Calculated properties

Crystal	Symmetry	System	Method	Remark	Result
amorphous In-Ga-Zn oxide (In:Ga:Zn = 3:1:2)	-	96 O atoms, defect-free, quenched sample 1	HSE06 on r2SCAN geometries	such values missed their lab check; a learned potential made the glass	mean size of the quadrupole coupling C_Q of ¹⁷O (over all) 3.53 MHz; mean size of the quadrupole coupling C_Q of ¹⁷O (over the 38 bonded to 3 metals) 5.02 MHz; mean size of the quadrupole coupling C_Q of ¹⁷O (over the 58 bonded to 4 metals) 2.55 MHz
GaEt3 adsorbed on fluorinated wurtzite ZnO(10-10), with 11.9 F per nm²	-	coverage 0.75 per nm², intact	HSE06-D3//r2SCAN+rVV10	not checked against measurements; partly dissociated, with a bond stretched by over 18%; the surface is metastable, as it has a lower form; at best metastable, as a reacted form is lower in r2SCAN+rVV10; a bond of the surface opens	adsorption energy (negative if bound) -1.17 eV
Sr-doped antipolar orthorhombic Pbca HfO2 with 3.12% Sr on the cation sites and 1.56% charge-compensating O vacancies on the O sites	-	clamped to the polar phase's (001) plane at -3% biaxial strain, in its own lowest orientation, one quasi-random Hf31SrO63 cell	DFT (LDA)	not checked against measurements	shortest edge of the pseudocubic cell 4.833 Å; middle edge of the pseudocubic cell 5.037 Å; longest edge of the pseudocubic cell 5.237 Å
gas-phase DEA reaction e⁻ + CoH → Co⁻ + H	-	-	ωB97M-V//ωB97X-D3(BJ)	not checked against measurements; the double hybrid and the other functionals disagree	thermochemical threshold energy at 0 K 1.83 eV
bare Si0.5Ge0.5(100) in the p(2×2) buckled-dimer reconstruction	-	surface Ge atom (bonded to Si and 2 Ge; level with the surface's top heavy atom)	PBEsol ΔSCF on r2SCAN+rVV10 geometries	one random arrangement of the alloy; a 3p hole stands in for the 3d one	core-level Ge 3d5/2 binding energy (from the vacuum level, calibrated to one measured line) 33.48 eV; core-level Ge 3d5/2 binding-energy shift (relative to the substrate's own line) -0.45 eV
gas-phase dissociative electron attachment e⁻ + RuMe(CO) → RuMe⁻ + CO	-	-	PBE0-D3(BJ)//ωB97X-D3(BJ)	not checked against measurements	thermochemical threshold energy at 0 K 1.52 eV
bare, unpassivated NiSi(010) (space group No. 62, Pnma setting, b shortest)	-	C atom (bonded to 2 C and O, and to Si of the surface) of intact adsorbed acetylacetone (enol), coverage 0.89 per nm²	RPBE ΔSCF on r2SCAN+rVV10 geometries	not checked against measurements; the thin slab distorts; the surface is metastable, as it has a lower form	core-level C 1s binding-energy shift (relative to C bonded to O and 2 C in gaseous Hacac, 1.25, 1.43 and 1.50 Å from its heavy neighbours, after adding the adsorbate-free surface's work function) -2.05 eV
thermal ALD of WSi2 on Si-terminated tetragonal WSi2(112) from WO2Cl2, then Si3H8	-	doses: 10 Pa for 2 s then 100 Pa for 10 s, with 5 s purges	a mean-field microkinetic model on rev-vdW-DF2 (worse than guessing on published processes)	this model missed its lab check; some by-products' volatility is assumed; saturation is unsure, as dense layers rebuild the surface; no growth of WSi2, with solid SiO2 favoured; that may be false, as this functional puts deposition too far uphill; not yet steady	net Si growth per cycle (100 °C) 0.00 atoms/nm²; net W growth per cycle (100 °C) 0.016 atoms/nm²; net Si growth per cycle (200 °C) 0.0078 atoms/nm²; net W growth per cycle (200 °C) 0.00 atoms/nm²; net Si growth per cycle (300 °C) 0.00 atoms/nm²; net W growth per cycle (300 °C) 0.00 atoms/nm²
chlorinated m-HfO2(-111), Cl areal density 9.2 × 10¹⁴ cm⁻²	-	ligand transfer Cl* + CH3COOH → CH3COO* + HCl, which hands CH3COO to a top Hf atom (originally bonded to 4 O and 3 Cl), 1.31 nm² cell	RPBE//r2SCAN+rVV10	not checked against measurements; includes the strain of a crowded layer	adsorption energy before reaction (negative if bound) 0.34 eV; reaction energy (from the separated reactants to the separated products, in the surface's lowest form found) -0.09 eV
amorphous silicon oxycarbide with 9% C and no H (modelled as Si42C10O64)	-	one Ar atom, at one cell's bottleneck, in a ring of 6 Si, 1 C and 5 O atoms, centred 1.79 Å from the nearest atom of the undisturbed glass, closest contact Ar to O 2.44 Å	r2SCAN on r2SCAN+rVV10 geometries	not checked against measurements; the glass is a bond-switching model	barrier to permeation (highest point of the easiest path through the glass, relative to the free gas) 3.34 eV; barrier to diffusion (highest point of the easiest path through the glass, relative to the lowest site) 3.43 eV
gaseous Al(CH2tBu)2(acac) (CH2tBu has SMILES CC(C)(C)[CH2-])	-	from the crystal with space group P-1, 2 formula units per primitive cell, hypothetical packing copied from the In analogue	rev-vdW-DF2	-	dipole moment 4.59 D; mean Al-O bond length 1.858 Å; mean Al-C bond length 1.979 Å
InGaZnO4 in the amorphous phase	-	O atom (bonded to 3 In and 1 Zn; 3.75 Å from the defect) at interstitial H (charge -1; as a hydroxyl; nearest metals Zn at 2.5 Å, Ga at 2.7 Å, Zn at 2.7 Å, In at 2.8 Å and Zn at 2.8 Å)	HSE06 on r2SCAN geometries	such values missed their lab check; a learned potential made the glass; metals trap two of the electrons, and in HSE06 such forms are almost never as stable as charge +1; includes a lasting rearrangement of the glass; the sign means little, as η is near 1	quadrupole coupling C_Q of ¹⁷O -4.08 MHz
hexagonal La2O3	-	tin on the lanthanum site, charge -1, atom: O with 5 La at 2.41 to 2.85 Å, 3.1 Å from the defect	PBEsol ΔSCF on r2SCAN geometries	such values missed their lab check	core-level O 1s binding-energy shift (relative to the same site in the perfect crystal) -0.32 eV; core-level O 1s binding-energy shift (relative to the mean over O's sites in the perfect crystal) -0.57 eV
interstitial B segregated to the NiAl(110)/3C-SiC(111) interface with Si termination of the SiC	-	one solute atom per 1.16 nm², matched at 10:14 surface cells, rotated by 10.9°, SiC strained by 1.4% and -0.6%	DFT-PBEsol	the same calculation in r2SCAN missed its lab check; an idealized interface, with no sites tried inside the SiC; a lower, rearranged form isn't counted; includes a transfer of charge that parted faces wouldn't have	Rice-Wang change in the work of separation per solute atom (negative if embrittling) (solute on the SiC fracture surface) -0.79 eV
S at the Σ3 (112)[1-10] symmetric tilt grain boundary in fcc Cu	-	substituting on the most compressed Cu site, one solute atom per 0.63 nm²	DFT (r2SCAN)	this method missed its lab check	segregation energy from a substitutional site in bulk Cu (negative if bound) -0.29 eV
one Mn atom on freestanding single-layer h-BN with an isolated N monovacancy	-	where it lands from below	r2SCAN+rVV10	this method missed its lab check	height above the sheet's mid-plane -1.52 Å
amorphous SiO2 with 4.1 OH per nm²	-	reaction OH* + MeSO3H → O3SMe* + H2O (surface group's replacement), 1.45 nm² cell	transition-state theory on rev-vdW-DF2//r2SCAN+rVV10	not checked against measurements; one patch of a glass that a learned potential made	log10 of the rate of crossing the barrier in s⁻¹ (from the gas at 1 Torr, per free site, 200 °C) 0.4; log10 of the rate of crossing the barrier in s⁻¹ (from the gas at 1 Torr, per free site, 300 °C) 0.1; log10 of the rate of crossing the barrier in s⁻¹ (from the gas at 1 Torr, per free site, 400 °C) -0.1; log10 of the rate constant of crossing the barrier in s⁻¹ (from the adsorbed state, 100 °C) -0.3; log10 of the rate constant of crossing the barrier in s⁻¹ (from the adsorbed state, 200 °C) 2.0; log10 of the rate constant of crossing the barrier in s⁻¹ (from the adsorbed state, 300 °C) 3.6
ZrO2 glass	-	reaction Zr-O + H2 → Zr-H + H-O of one molecule with one Zr-O bond, at one 2.07 Å bond picked for a low transition state, with the attacked Zr bonded to 6 O, and the leaving O to 3 Zr at angles of 126° and 129° to the bond	PBE0-D3(BJ) on r2SCAN+rVV10 geometries	a learned potential made the glass	theoretical gap of the cell at Γ (before the molecule comes) 6.01 eV; theoretical gap of the cell at Γ (with the molecule beside it, before it reacts) 5.94 eV
gas-phase electron-impact dissociative ionization e + SiHClI2 → SiClI2⁺ + H + 2e	-	-	PBE0-D3(BJ)//ωB97X-D3(BJ)	not checked against measurements	thermochemical threshold energy at 0 K 10.90 eV
niobium nickel phosphide (NbNiP2)	No. 62	r2SCAN structure, axes b < a < c	HSE06 + Boltzmann transport with a constant relaxation time	the same calculation in r2SCAN missed its lab check on Hall coefficients for a constant mean free path	ordinary weak-field Hall coefficient at 295 K (negative if electron-like) (field along a) 12.1 ×10⁻¹⁰ m³/C; ordinary weak-field Hall coefficient at 295 K (negative if electron-like) (field along b) 1.93 ×10⁻¹⁰ m³/C; ordinary weak-field Hall coefficient at 295 K (negative if electron-like) (field along c) 0.675 ×10⁻¹⁰ m³/C; ordinary weak-field Hall coefficient at 295 K (negative if electron-like) (averaged over directions) 4.91 ×10⁻¹⁰ m³/C
H_i in a-In-Ga-Zn-O (In:Ga:Zn = 2:3:1)	-	174-atom sample no. 4	DFT (r2SCAN)	a learned potential made the glass; not checked against measurements	mean energy over all O sites, relative to the most stable form found (charge +1) 0.98 eV; standard deviation of the energy over all O sites (charge +1) 0.38 eV
Co interstitial in a-TiO2	-	charge +2, Fermi level at mid-gap, mean over cells' lowest sites	DD-PBE0 on r2SCAN geometries	not checked against measurements; a learned potential made the glass	solution energy (against a free Co atom) -6.09 eV
Ru single atom + 21.8° 5/7 tilt GB (N-N bonds) in free-standing h-BN monolayer	-	-	rev-vdW-DF2 on r2SCAN+rVV10 geometries	not checked against measurements; the highest hop lies on one face, not in the crossing	barrier to pass through the sheet from where it lands (from above) 0.96 eV; barrier to pass through the sheet from where it lands (from below) 1.98 eV
one Cu atom adsorbed on two Pd monolayers grown pseudomorphically on W(110)	-	-	transition-state theory on PBEsol with r2SCAN+rVV10's prefactor	not checked against measurements; the added element's arrangement is assumed	rate per path of hopping in the easiest direction (25 °C) 3000 s⁻¹; rate per path of hopping in the easiest direction (100 °C) 200000 s⁻¹; rate per path of hopping in the easiest direction (250 °C) 2.4e+07 s⁻¹; rate per path of hopping in the easiest direction (400 °C) 3.4e+08 s⁻¹
TiO2:Al (rutile, 4 Al_Ti + 2 V_O in 16 f.u.)	-	lowest arrangement found, stress-free, space group C2/m	DFT (LDA)	not checked against measurements	theoretical band gap 2.26 eV
amorphous In-Ga-Zn oxide (In:Ga:Zn = 4:2:3)	-	O atom (bonded to 1 In, 1 Ga and 1 Zn at 1.82 to 2.23 Å), defect-free, quenched sample 2	LAK on r2SCAN geometries	such values missed their lab check; a learned potential made the glass; the sign means little, as η is near 1	quadrupole coupling C_Q of ¹⁷O -4.49 MHz
hydroxylated α-Al2O3(0001) surface with 15.3 bridging OH groups per nm²	-	Ru atom (in C7H9Ru; bonded to 5 C, and to 3 O of the surface) of the adsorbed product of the step O-H* + Ru(EtCp)2 → O-Ru(EtCp)* + EtCpH, coverage 0.73 per nm²	PBEsol ΔSCF on r2SCAN+rVV10 geometries	its lab check passed, but had no case like this; its calibration, in a metal, may not carry over; the product may have lower forms; less sure for a transition metal in a compound	core-level Ru 3d5/2 binding energy (from the vacuum level of the adsorbate-free surface, calibrated to one measured line) 284.15 eV
reaction CoCp(CO)2(g) + 2 AlH(CH3)2(g) → CoAl(s) + AlCp(g) + 1/2 C2H4(g) + 2 CO(g) + 3 CH4(g)	-	-	r2SCAN+rVV10//rev-vdW-DF2	this method missed its lab check, putting depositions too far uphill	electronic reaction energy -1.01 eV; reaction free energy with each gas at 1 bar (200 °C) -2.59 eV; reaction free energy with each gas at 1 bar (300 °C) -2.93 eV; reaction free energy with each gas at 1 bar (400 °C) -3.26 eV
the reaction CH2CCHCCH* + O* → CHCCHCCH* + OH* on Mo(321)	-	-	r2SCAN+rVV10//rev-vdW-DF2	not checked against measurements	reaction energy (each species adsorbed separately) 0.27 eV
layered hexagonal (held flat) GaN with Lu on 16.7% of the cation sites	-	clamped to the wurtzite phase's (0001) plane at -2% biaxial strain, one quasi-random Ga40Lu8N48 cell	HSE06 on r2SCAN+rVV10 geometries	not checked against measurements	highest filled level relative to the wurtzite film's (aligned at the anions) 0.22 eV; lowest empty level relative to the wurtzite film's (aligned at the anions) -0.25 eV
dissociation of CO(OH)2⁺ into HOCO⁺ and OH in the gas phase	-	parent molecule: carbonic acid	ωB97M-V//ωB97X-D3(BJ)	not checked against measurements	dissociation energy at 0 K 1.71 eV
gas-phase dissociative ionization e⁻ + GaH(OiPr) → Ga(OiPr) + H⁺ + 2 e⁻	-	-	B2GP-PLYP-D3(BJ)//ωB97X-D3(BJ)	not checked against measurements	thermochemical threshold energy at 0 K 14.54 eV